Janus PtSSe (No. 156) by DFT (PBEsol) (remark: doubtful: it includes the strain energy of another functional's geometry) -> formation energy per atom -0.41 eV atom⁻¹